DFT results

We ran DD-PBE0 on HSE06 geometries on a nearest-neighbor C_Al–Ca_Al pair in corundum (Al₂O₃) (charge -1, spin 1/2, about C1 symmetry, nucleus: O with 1 C at 1.35 Å and 2 Al at 1.89 to 2.08 Å, 1.35 Å from the atom with the most spin) and found that its ¹⁷O isotropic hyperfine coupling constant is -39.3 MHz, its ¹⁷O dipolar hyperfine coupling T (A∥ = a_iso + 2T) is -12.7 MHz, its e²qQ/h for ¹⁷O is -8.31 MHz and its net spin within the atom's Voronoi cell is 0.064 electrons.

When Mg on Hf's site next to Si on Hf's site in HfO2 in Pca21 (charge -3, spin 1/2, about C1 symmetry, nucleus: O with 1 Si at 1.70 Å and 2 Hf at 2.08 to 2.23 Å, 1.7 Å from the atom with the most spin) is calculated with r2SCAN on HSE06 geometries (remark: the electron may be partly the host's own; in a test radical the isotropic part was over 25% off the all-electron value), the ¹⁷O isotropic hyperfine coupling constant is -44.2 MHz and the ¹⁷O dipolar hyperfine coupling T (A∥ = a_iso + 2T) is -6.61 MHz.

We ran PBEsol on HSE06 geometries on a nearest-neighbor Ti_Mg–V_Mg pair in B1 MgO (charge -1, spin 1/2, about Cs symmetry, nucleus: O with 5 Mg at 2.10 to 2.13 Å and 1 Ti at 2.17 Å, 2.17 Å from the atom with the most spin) and found that its ¹⁷O isotropic hyperfine coupling constant is 1.75 MHz, its ¹⁷O dipolar hyperfine coupling T (A∥ = a_iso + 2T) is -2.54 MHz, its e²qQ/h for ¹⁷O is -0.76 MHz and its net spin within the atom's Voronoi cell is 0.020 electrons.

When a nearest-neighbor B_Si–S_O pair in alpha-quartz SiO₂ in No. 154 (charge +2, spin 1/2, about C1 symmetry, nucleus: O with 2 Si at 1.59 to 1.63 Å, 3.81 Å from the atom with the most spin) is calculated with DD-PBE0 on HSE06 geometries, the ¹⁷O isotropic hyperfine coupling constant is -2.86 MHz, the ¹⁷O dipolar hyperfine coupling T (A∥ = a_iso + 2T) is -0.62 MHz, the e²qQ/h for ¹⁷O is -5.69 MHz and the net spin within the atom's Voronoi cell is 0.003 electrons.

When a Cu_Ge center in argutite (GeO₂) (charge +1, spin 2, about C2v symmetry, nucleus: O with 3 Ge at 1.86 to 1.93 Å, 4.45 Å from the atom with the most spin, mean of 4 alike) is calculated with r2SCAN on HSE06 geometries (remark: not a gapped ground state in this method; in a test radical the isotropic part was over 25% off the all-electron value), the ¹⁷O isotropic hyperfine coupling constant is -1.53 MHz and the ¹⁷O dipolar hyperfine coupling T (A∥ = a_iso + 2T) is -2.00 MHz.

When a nearest-neighbor Ge_Zr–V_O pair in baddeleyite (ZrO₂) (charge -1, spin 1/2, on the O site with 3 Zr at a mean 2.09 Å, about C1 symmetry, nucleus: O with 3 Zr at 2.06 to 2.16 Å, 2.76 Å from the atom with the most spin) is calculated with r2SCAN on HSE06 geometries (remark: in a test radical the isotropic part was over 25% off the all-electron value), the ¹⁷O isotropic hyperfine coupling constant is -12.6 MHz and the ¹⁷O dipolar hyperfine coupling T (A∥ = a_iso + 2T) is -1.52 MHz.

We ran DD-PBE0 on HSE06 geometries on a nearest-neighbor N_O–Y_Zr pair in hafnium zirconium oxide HfZrO₄ in No. 7 (polar orthorhombic phase, Hf and Zr in alternate (001) planes, charge +1, spin 1/2, on the O site with 2 Hf and 1 Zr at a mean 2.11 Å, about C1 symmetry, nucleus: O with 2 Hf at 2.06 to 2.24 Å, 1 Zr at 2.15 Å and 1 Y at 2.34 Å, 2.77 Å from the atom with the most spin) and found that its ¹⁷O isotropic hyperfine coupling constant is -2.87 MHz, its ¹⁷O dipolar hyperfine coupling T (A∥ = a_iso + 2T) is -2.04 MHz, its e²qQ/h for ¹⁷O is 1.26 MHz and its net spin within the atom's Voronoi cell is 0.009 electrons.

When a nearest-neighbor C_O–Zn_Ga pair in monoclinic Ga₂O₃ (charge 0, spin 1/2, on the Ga site with 4 O at a mean 1.84 Å and the O site with 3 Ga at a mean 1.87 Å, about C1 symmetry, nucleus: O with 1 Zn at 1.95 Å and 3 Ga at 1.97 to 2.02 Å, 2.92 Å from the atom with the most spin) is calculated with HSE06 hybrid DFT, the ¹⁷O isotropic hyperfine coupling constant is -13.9 MHz, the ¹⁷O dipolar hyperfine coupling T (A∥ = a_iso + 2T) is -5.65 MHz, the e²qQ/h for ¹⁷O is -0.55 MHz, the EFG asymmetry parameter η is 0.36, the net spin within the atom's Voronoi cell is 0.032 electrons and the local s-channel spin population (PAW-sphere projection) is 0.002 electrons.

We ran DD-PBE0 on HSE06 geometries on a nearest-neighbor Ag_Zn–Sn_Zn pair in wurtzite ZnO in No. 186 (charge +2, spin 1/2, about C1 symmetry, nucleus: O with 3 Zn at 1.95 to 2.00 Å and 1 Ag at 2.03 Å, 2.03 Å from the atom with the most spin) and found that its ¹⁷O isotropic hyperfine coupling constant is -25.4 MHz, its ¹⁷O dipolar hyperfine coupling T (A∥ = a_iso + 2T) is -31.6 MHz, its e²qQ/h for ¹⁷O is -3.26 MHz and its net spin within the atom's Voronoi cell is 0.189 electrons.

When a nearest-neighbor F_O–Hᵢ pair in zircon (ZrSiO₄) (charge -1, spin 1/2, about C1 symmetry, nucleus: O with 1 Si at 1.61 Å and 2 Zr at 2.19 Å, 2.19 Å from the atom with the most spin, the lower in isotropic coupling's size of 2 such) is calculated with PBEsol on HSE06 geometries, the ¹⁷O isotropic hyperfine coupling constant is 2.22 MHz, the ¹⁷O dipolar hyperfine coupling T (A∥ = a_iso + 2T) is -1.04 MHz and the net spin within the atom's Voronoi cell is 0.026 electrons.

When a Co_Y center in cubic Y₂O₃ in No. 206 (charge +2, spin 3, on the Y site with 6 O at a mean 2.28 Å, about C1 symmetry, nucleus: O with 1 Co at 1.85 Å and 3 Y at 2.41 to 2.48 Å, 1.85 Å from the atom with the most spin) is calculated with DD-PBE0 on HSE06 geometries (remark: a lower, rearranged state exists), the ¹⁷O isotropic hyperfine coupling constant is -13.5 MHz, the ¹⁷O dipolar hyperfine coupling T (A∥ = a_iso + 2T) is -3.25 MHz, the e²qQ/h for ¹⁷O is -3.22 MHz and the net spin within the atom's Voronoi cell is 0.385 electrons.

When a W_Ti center in rutile TiO₂ in No. 136 (charge 0, spin 1, about Cs symmetry, nucleus: O with 3 Ti at 1.88 to 2.03 Å, 2.03 Å from the atom with the most spin) is calculated with DD-PBE0 on HSE06 geometries, the ¹⁷O isotropic hyperfine coupling constant is 2.73 MHz, the ¹⁷O dipolar hyperfine coupling T (A∥ = a_iso + 2T) is -1.35 MHz, the e²qQ/h for ¹⁷O is 1.21 MHz and the net spin within the atom's Voronoi cell is 0.013 electrons.